DFT results

formula; symmetry; system; method; remark; result
Zr2PtGa3; P63/mmc; neutral Pt vacancy, 36-atom cell; HSE06; -; average DOS within approximately ±0.4 eV of the Fermi level 0.611 states/eV per atom
La2YSc; R3m; -; GGA-PBEsol; -; theoretical bandgap 0.00 eV
ScZnIn(10-10); P-62m; 13.1 Å thick film; HSE06; doubtful: it includes the strain energy of another functional's geometry; γ_surf 1.13 J/m2
WMo2Al; Fm-3m; Hg replacing Al, with 25% mercury; r²SCAN; -; "lattice constant a 6.316 Å; mean dopant–neighbour distance over the 8 closest atoms 2.802 Å; ΔV_atom/V_atom 1.986 %"
IrNiSi; P4/nmm; neutral Ir-site vacancy, 24-atom simulation cell, with respect to the elemental phases; MS-B86bl; doubtful: it includes the strain energy of another functional's geometry; formation energy 0.56 eV
MgLa2Sn8; P4/mmm; neutral Sn-site vacancy (site 2 of 3), 33-atom simulation cell, with respect to the elemental phases; GGA-PBEsol; doubtful; formation energy 1.16 eV
In3GaP2Sb2; P1; As substituting for Sb (site 2 of 2), 1 in 8; HSE06; doubtful: it includes the strain energy of another functional's geometry; ΔE_sub -0.33 eV
ZrIn2Al(1 0 0); I4/mmm; 4.1 Å thick film; GGA-PBEsol; -; WF 4.01 eV
MgCdHgS3(0 1 0); Imm2; 10.3 Å thick film; r²SCAN+rVV10+SOC; doubtful: it includes the strain energy of another functional's geometry; γ_surf 0.57 J/m2
Mn3Fe4; R3m; (11-20) surface, 4.9 Å film; GGA-PBEsol; "not the ground state; doubtful"; "mean nearest-neighbour distance 2.309 Å; distance between the top and bottom atomic planes of the slab 3.923 Å; shortest interatomic distance 2.278 Å"
CoGa2; P21/m; Al substituting for Ga (11-fold site), 1 in 24; GGA-PBEsol; -; average DOS within approximately ±0.4 eV of the Fermi level 0.411 states/eV per atom
SrZn11; I41/amd; Cd replacing Zn (site 1 of 3), 1 in every 22 substituted; GGA-PBEsol; -; ΔE_sub -0.02 eV
BGO (Bi4Ge3O12); -; Mg replacing Ge, 1 in every 6 substituted; GGA-PBEsol; -; "net spin magnetization integrated over the cell 2 Bohr magnetons; maximum local spin moment 0.136 Bohr magnetons"
La2Co3Ir3Rh4; Imm2; -; r²SCAN; -; "average DOS within approximately ±0.4 eV of the Fermi level 1.088 states/eV per atom; degree of spin polarisation around EF -27.85 %; maximum local spin moment 1.905 Bohr magnetons"
PtPd2Ni5; Pmm2; -; r²SCAN+rVV10; doubtful: the cells may be in different spin or electronic states, so their differences needn't come from the stated change; "average DOS within approximately ±0.4 eV of the Fermi level 1.131 states/eV per atom; degree of spin polarisation around EF -72.06 %"
MgZnBi; -; neutral Mg antisite on the Bi site in a sheet, 24-atom simulation cell, with respect to the elemental phases; MACE-MPA-0+D3(BJ) (machine-learned potential); -; formation energy 0.69 eV